{"formula": "CoAuSn4", "sg": "R-3m", "xc": "r²SCAN", "unit-cell edge length a [Å]": 4.487, "unit-cell parameter c [Å]": 22.83, "density [g/cm^3]": 9.143, "mean distance to the closest neighbouring atom [Å]": 2.695, "minimum atomic pair distance r_min [Å]": 2.632}
{"formula": "Sn2S3Te", "case": "two-dimensional structure", "xc": "r²SCAN", "unit-cell edge length a [Å]": 7.559, "b lattice parameter [Å]": 13.10, "thickness between the outermost atoms [Å]": 3.723}
{"formula": "AgAs2", "sg": "P2_1/c", "case": "Cd_Ag, sublattice concentration 1/8", "xc": "r²SCAN", "unit-cell edge length a [Å]": 6.486, "b lattice parameter [Å]": 5.510, "unit-cell parameter c [Å]": 8.478, "avg. dopant–NN distance (5 neighbors) [Å]": 2.767, "relative change in volume per atom [%]": 1.812}
{"formula": "CsRbOsO4", "sg": "I-4", "xc": "HSE06", "unit-cell edge length a [Å]": 6.742, "unit-cell parameter c [Å]": 8.552, "density [g/cm^3]": 4.038, "mean distance to the closest neighbouring atom [Å]": 2.100, "minimum atomic pair distance r_min [Å]": 1.763}
{"formula": "SrZnAsF", "case": "film, in (100) orientation,, slab thickness of about 8 Å", "xc": "PBEsol", "unit-cell edge length a [Å]": 4.075, "b lattice parameter [Å]": 9.023, "mean distance to the closest neighbouring atom [Å]": 2.420, "thickness between the outermost atoms [Å]": 6.375}
{"formula": "WMoSe2Te2", "sg": "Pmm2", "xc": "r2SCAN+D3(BJ)", "unit-cell edge length a [Å]": 3.419, "b lattice parameter [Å]": 13.71, "unit-cell parameter c [Å]": 5.906}
{"formula": "Ag2In2STe3", "sg": "C2", "case": "P substituting for S, 1 in 4", "xc": "r²SCAN", "unit-cell edge length a [Å]": 13.96, "b lattice parameter [Å]": 6.349, "unit-cell parameter c [Å]": 6.295, "avg. dopant–NN distance (4 neighbors) [Å]": 2.469, "relative change in volume per atom [%]": -0.301}
{"formula": "3R-copper indium oxide", "case": "W_Cu, sublattice concentration 1/7", "xc": "r²SCAN", "unit-cell edge length a [Å]": 3.300, "unit-cell parameter c [Å]": 17.52, "avg. dopant–NN distance (2 neighbors) [Å]": 1.895, "relative change in volume per atom [%]": 0.694}